DFT results

Compound; Space group; System; Functional; Formation energy [eV]
CrGaO3; R3c; neutral antisite gallium on the chromium sublattice (GaCr), 40-atom supercell, referenced to the pure elements; DFT-r2SCAN; 0.79